Calculated properties

## Ca₂HFBrCl (I2₁2₁2₁)
HSE06+D3(BJ) results
calculated bandgap energy: 5.47 eV

## tetragonal Ga$_2$Co$_2$Sr (No. 129)
MACE-MPA-0 (machine-learned potential) results
VRH shear modulus G: 27.79 GPa
Hill-averaged Young's modulus: 73.52 GPa
C$_{11}$: 118.6 GPa
C$_{12}$: 36.81 GPa
C$_{13}$: 57.35 GPa
C$_{33}$: 83.75 GPa

## Pt6CuNi3Al6 (I4mm)
EAM (force field) results
remark: doubtful: it relaxed to a cell whose proportions differ from the given one's by over 8%
compression modulus: 161 GPa

## IrRh2Co5 (I4/mmm)
BEEF-vdW results
average DOS within approximately ±0.4 eV of the Fermi level: 1.410 states/eV per atom
electron spin polarization in an energy window around E$_F$: -34.96 %
largest on-site spin moment: 1.912 μB

## RbTlIn2Cl4 (P2/m)
DFT-HSE06 results
remark: doubtful
hole effective mass (harmonic mean over directions): 0.456 m0

## tetragonal Mg$_5$Sr (No. 123), point defect $\mathrm{Vac_{Sr}}^{×}$, 54-site supercell
HSE03 results
average DOS within approximately ±0.4 eV of the Fermi level: 0.456 states/eV per atom

## hexagonal In$_2$Pt$_3$Mg$_3$ (No. 193)
DFT (LDA) results
average DOS within approximately ±0.4 eV of the Fermi level: 0.361 states/eV per atom

## Zr5Sb3Se (P63/mcm), neutral Zr vacancy (5-fold site), 36-atom cell, from the pure elements
OFR2 results
remark: doubtful: it includes the strain energy of another functional's geometry
energy of formation: 1.12 eV

## monoclinic MoZrPdSe$_6$ (No. 8)
DFT (LDA) results
average DOS within approximately ±0.4 eV of the Fermi level: 0.311 states/eV per atom

## trigonal HgAcO$_6$I (No. 149), point defect $\mathrm{Ac_{i}}^{×}$, 27 atoms per supercell, pure elements as reference
DFT-HSE06 results
remark: doubtful: it includes the strain energy of another functional's geometry
energy of formation: -1.10 eV

## tetragonal ZrCs$_2$Br$_5$I (No. 107), point defect $\mathrm{Rb_{Cs}}$, 1/8 substitution
r2SCAN+D3(BJ)-ATM results
substitution energy: 0.27 eV

## tetragonal GaZn$_2$CaSi (No. 119), point defect $\mathrm{Au_{Ga}}$, 1/5 substitution
DFT-PBEsol results
substitution energy: -0.30 eV

## tetragonal NiBa$_2$O$_4$ (No. 139), (001) facet, 6.4 Å thick layer
HISS results
calculated bandgap energy: 0.00 eV

## Sc3AuO (I4/mcm), neutral O vacancy, 30-atom cell, from the pure elements
DFT-PBEsol results
energy of formation: 6.84 eV

## rhombohedral CoIr$_2$Ti$_4$ (No. 166)
DFT-PBEsol results
lowest Γ-point phonon frequency excluding acoustic modes (imaginary reported as negative): 92.14 cm-1

## monoclinic ordered Ga$_{0.5}$Al$_{0.5}$P (No. 12), point defect $\mathrm{As_{P}}$ (next to 2 Al, 1 Ga and 1 P), 1/16 substitution
OFR2 results
remark: doubtful: it includes the strain energy of another functional's geometry
substitution energy: 0.26 eV